Relaxed structures from a DFT study of ZrCl4 adsorbed on bare tetragonal W2N(001), of the β-Mo2N type

They can include metastable forms and reference structures, such as a clean host or a free molecule. Learned potentials proposed many of the starting structures, and made any amorphous part.

A slab (Cl4N32W64Zr), relaxed in r2SCAN+rVV10 with the first 48 atoms held:
101
Lattice="12.1025 0 0 0 12.1025 0 0 0 27" pbc="T T F"
W 3.026 0 5
W 9.077 0 5
W 0 3.026 5
W 6.051 3.026 5
W 3.026 6.051 5
W 9.077 6.051 5
W 0 9.077 5
W 6.051 9.077 5
N 4.538 1.513 5.143
N 10.59 1.513 5.143
N 1.513 4.538 5.143
N 7.564 4.538 5.143
N 4.538 7.564 5.143
N 10.59 7.564 5.143
N 1.513 10.59 5.143
N 7.564 10.59 5.143
W 0 0 5.286
W 6.051 0 5.286
W 3.026 3.026 5.286
W 9.077 3.026 5.286
W 0 6.051 5.286
W 6.051 6.051 5.286
W 3.026 9.077 5.286
W 9.077 9.077 5.286
W 1.513 1.513 6.96
W 7.564 1.513 6.96
W 4.538 4.538 6.96
W 10.59 4.538 6.96
W 1.513 7.564 6.96
W 7.564 7.564 6.96
W 4.538 10.59 6.96
W 10.59 10.59 6.96
N 3.026 0 7.103
N 9.077 0 7.103
N 0 3.026 7.103
N 6.051 3.026 7.103
N 3.026 6.051 7.103
N 9.077 6.051 7.103
N 0 9.077 7.103
N 6.051 9.077 7.103
W 4.538 1.513 7.246
W 10.59 1.513 7.246
W 1.513 4.538 7.246
W 7.564 4.538 7.246
W 4.538 7.564 7.246
W 10.59 7.564 7.246
W 1.513 10.59 7.246
W 7.564 10.59 7.246
N 1.528 1.516 9.064
N 7.579 1.53 9.063
W 3.035 3.019 9.061
W 9.068 3.031 9.062
N 4.523 4.521 9.063
N 10.574 4.536 9.063
N 7.555 7.549 9.076
N 1.504 7.561 9.079
W 3.015 9.082 9.138
W 9.088 9.073 9.137
N 4.548 10.605 9.076
N 10.599 10.593 9.079
W 0.018 0.004 9.151
W 6.076 0.033 9.156
W 6.026 6.018 9.157
W 12.084 6.047 9.15
W 0 3.025 9.322
W 3.033 6.081 9.343
W 9.104 6.08 9.338
W 0 9.077 9.35
W 6.052 9.078 9.323
W 2.999 12.075 9.339
W 9.07 12.073 9.344
W 6.051 3.025 9.356
W 10.579 1.545 10.945
W 1.524 4.507 10.945
W 4.485 1.549 11.048
W 7.618 4.503 11.048
W 4.532 7.622 10.96
W 10.585 7.567 10.974
W 7.57 10.533 10.961
W 1.518 10.586 10.974
W 1.384 1.447 11.071
W 7.435 1.445 11.142
W 4.668 4.608 11.141
W 10.718 4.604 11.071
W 1.534 7.551 11.079
W 7.586 7.612 11.072
W 4.517 10.542 11.073
W 10.569 10.602 11.079
N 2.958 3.037 11.168
N 9.144 3.015 11.17
N 6.072 6.181 11.312
N 6.032 11.973 11.312
N 0.044 6.1 11.405
N 2.99 9.084 11.395
N 9.113 9.07 11.394
N 12.058 12.054 11.406
Zr 6.051 3.026 13.183
Cl 4.233 1.329 13.532
Cl 7.87 4.724 13.532
Cl 7.796 1.241 13.603
Cl 4.306 4.81 13.603

A slab (Cl4N32W64Zr), relaxed in rev-vdW-DF2 with the first 48 atoms held:
101
Lattice="12.1522 0 0 0 12.1522 0 0 0 27.1107" pbc="T T F"
W 3.038 0 5.021
W 9.114 0 5.021
W 0 3.038 5.021
W 6.076 3.038 5.021
W 3.038 6.076 5.021
W 9.114 6.076 5.021
W 0 9.114 5.021
W 6.076 9.114 5.021
N 4.557 1.519 5.164
N 10.633 1.519 5.164
N 1.519 4.557 5.164
N 7.595 4.557 5.164
N 4.557 7.595 5.164
N 10.633 7.595 5.164
N 1.519 10.633 5.164
N 7.595 10.633 5.164
W 0 0 5.308
W 6.076 0 5.308
W 3.038 3.038 5.308
W 9.114 3.038 5.308
W 0 6.076 5.308
W 6.076 6.076 5.308
W 3.038 9.114 5.308
W 9.114 9.114 5.308
W 1.519 1.519 6.989
W 7.595 1.519 6.989
W 4.557 4.557 6.989
W 10.633 4.557 6.989
W 1.519 7.595 6.989
W 7.595 7.595 6.989
W 4.557 10.633 6.989
W 10.633 10.633 6.989
N 3.038 0 7.132
N 9.114 0 7.132
N 0 3.038 7.132
N 6.076 3.038 7.132
N 3.038 6.076 7.132
N 9.114 6.076 7.132
N 0 9.114 7.132
N 6.076 9.114 7.132
W 4.557 1.519 7.276
W 10.633 1.519 7.276
W 1.519 4.557 7.276
W 7.595 4.557 7.276
W 4.557 7.595 7.276
W 10.633 7.595 7.276
W 1.519 10.633 7.276
W 7.595 10.633 7.276
N 1.533 1.523 9.111
N 7.598 1.525 9.093
W 3.057 3.048 9.148
W 9.095 3.027 9.149
N 4.554 4.551 9.093
N 10.62 4.552 9.111
N 1.515 7.596 9.122
N 7.589 7.581 9.115
N 4.563 10.648 9.115
N 10.637 10.633 9.122
W 0.012 0.003 9.185
W 6.096 0.028 9.181
W 6.056 6.048 9.181
W 12.14 6.074 9.185
W 3.034 9.122 9.181
W 9.118 9.107 9.181
W 0 3.038 9.371
W 6.076 3.038 9.391
W 3.033 6.09 9.387
W 9.134 6.095 9.381
W 0 9.114 9.391
W 6.077 9.115 9.369
W 3.019 12.134 9.381
W 9.119 12.138 9.387
W 10.644 1.536 11.021
W 1.509 4.54 11.02
W 4.561 7.632 11.023
W 10.631 7.597 11.035
W 1.521 10.631 11.035
W 7.591 10.596 11.024
W 1.428 1.471 11.126
W 4.538 1.531 11.108
W 7.615 4.546 11.108
W 10.724 4.604 11.126
W 1.534 7.58 11.135
W 7.625 7.659 11.126
W 4.528 10.57 11.126
W 10.619 10.648 11.134
W 7.533 1.515 11.193
W 4.62 4.562 11.192
N 2.964 3.047 11.272
N 9.188 3.029 11.273
N 6.078 6.173 11.321
N 6.074 12.056 11.321
N 0.021 6.113 11.437
N 3.004 9.11 11.433
N 9.149 9.119 11.432
N 12.131 12.115 11.438
Zr 6.076 3.039 13.257
Cl 4.297 1.3 13.596
Cl 7.856 4.777 13.597
Cl 7.832 1.267 13.665
Cl 4.32 4.809 13.664

A slab (Cl4N32W64Zr), relaxed in vdW-DF2 with the first 48 atoms held:
101
Lattice="12.4571 0 0 0 12.4571 0 0 0 27.7911" pbc="T T F"
W 3.115 0 5.146
W 9.343 0 5.146
W 0 3.115 5.146
W 6.228 3.115 5.146
W 3.115 6.228 5.146
W 9.343 6.228 5.146
W 0 9.343 5.146
W 6.228 9.343 5.146
N 4.671 1.557 5.294
N 10.9 1.557 5.294
N 1.557 4.671 5.294
N 7.786 4.671 5.294
N 4.671 7.786 5.294
N 10.9 7.786 5.294
N 1.557 10.9 5.294
N 7.786 10.9 5.294
W 0 0 5.441
W 6.228 0 5.441
W 3.115 3.115 5.441
W 9.343 3.115 5.441
W 0 6.228 5.441
W 6.228 6.228 5.441
W 3.115 9.343 5.441
W 9.343 9.343 5.441
W 1.557 1.557 7.164
W 7.786 1.557 7.164
W 4.671 4.671 7.164
W 10.9 4.671 7.164
W 1.557 7.786 7.164
W 7.786 7.786 7.164
W 4.671 10.9 7.164
W 10.9 10.9 7.164
N 3.115 0 7.311
N 9.343 0 7.311
N 0 3.115 7.311
N 6.228 3.115 7.311
N 3.115 6.228 7.311
N 9.343 6.228 7.311
N 0 9.343 7.311
N 6.228 9.343 7.311
W 4.671 1.557 7.458
W 10.9 1.557 7.458
W 1.557 4.671 7.458
W 7.786 4.671 7.458
W 4.671 7.786 7.458
W 10.9 7.786 7.458
W 1.557 10.9 7.458
W 7.786 10.9 7.458
W 3.111 3.098 9.248
W 9.346 3.13 9.249
W 6.245 0.017 9.436
N 1.581 1.564 9.358
N 7.812 1.584 9.381
N 4.644 4.645 9.381
N 10.877 4.665 9.357
W 6.212 6.212 9.436
W 12.441 6.235 9.407
N 1.546 7.782 9.358
N 7.782 7.768 9.358
W 3.092 9.341 9.376
W 9.365 9.346 9.375
N 4.675 10.918 9.358
N 10.911 10.904 9.357
W 0.016 12.451 9.407
W 0 3.114 9.649
W 6.23 9.344 9.635
W 6.228 3.114 9.685
W 3.143 6.271 9.674
W 9.402 6.279 9.673
W 0 9.343 9.684
W 3.056 12.407 9.673
W 9.314 12.415 9.674
W 10.847 1.63 11.276
W 1.61 4.599 11.275
W 10.867 7.813 11.337
W 4.629 7.887 11.31
W 7.828 10.8 11.311
W 1.59 10.872 11.337
W 1.329 1.408 11.433
W 4.561 1.661 11.386
N 3.039 3.114 11.426
N 9.418 3.115 11.427
W 7.896 4.568 11.385
W 11.128 4.82 11.433
W 1.57 7.744 11.432
W 7.787 7.818 11.419
W 4.671 10.868 11.42
W 10.887 10.941 11.432
W 7.552 1.407 11.5
W 4.906 4.823 11.5
N 6.266 6.418 11.678
N 9.385 9.325 11.713
N 3.072 9.361 11.714
N 6.192 12.268 11.677
N 0.091 6.312 11.781
N 12.366 12.374 11.782
Zr 6.229 3.115 13.605
Cl 7.968 1.245 14.03
Cl 4.315 1.446 13.972
Cl 8.143 4.784 13.973
Cl 4.489 4.984 14.029
